Computed values

transition-state theory on HSE06-D3(BJ)//r2SCAN+rVV10 predicts that the reaction O-[C3H9Si]* + HfCp(OMe)3 → O-Hf(C5H5)(OMe)2* + [C3H9Si]OMe (HfCp(OMe)3 = (cyclopentadienyl)trimethoxohafnium) at a full inhibitor layer of (dimethylamino)trimethylsilane (bound by SiMe3(NMe2) + H* → SiC3H9* + C2H7N; 2.5 per nm²), less one molecule per cell, on a-HfO$_2$ slab with 6.7 surface OH per nm² (1.19 nm² surface unit cell, gas-phase pressure of 10 Pa) (remark: not checked against measurements; from a constrained structure, not a true saddle; one patch of a glass that a learned potential made; with estimated vibrations) has a log10 of the rate constant of the reaction from the adsorbed state in s⁻¹ (250 °C) of -0.7.
transition-state theory on optB88-vdW//r2SCAN+rVV10 predicts that the reaction Si(NCO)4 → Si(NCO)3* + NCO* at a full inhibitor layer of butanethiol (bound by BuSH → C4H9S* + ½ H2; 6.1 per nm²) on clean Cu(111) (1.48 nm² surface unit cell, gas-phase pressure of 10 Pa) (remark: not checked against measurements; from a constrained structure, not a true saddle; includes a rearrangement of the surface; the inhibitors move aside, over an unknown barrier; with estimated vibrations) has a log10 of the rate constant of the reaction from the adsorbed state in s⁻¹ (250 °C) of -43.6.
transition-state theory on HSE06-D3(BJ)//r2SCAN+rVV10 gives the reaction O-H* + LaCp3 → O-La(C5H5)2* + CpH (LaCp3 = tris(cyclopentadienyl)lanthanum) at a full inhibitor layer of (dimethylamino)trimethylsilane (bound by SiMe3(NMe2) + H* → SiC3H9* + C2H7N; 2.8 per nm²) on a-SiO$_2$ slab with 4.1 surface OH per nm² (1.45 nm² surface unit cell, gas-phase pressure of 10 Pa) (remark: not checked against measurements; a spectator ligand has slipped on or left its metal; one patch of a glass that a learned potential made; the slab has a lower form; with estimated vibrations) a log10 of the rate constant of the reaction from the adsorbed state in s⁻¹ (250 °C) of -17.1.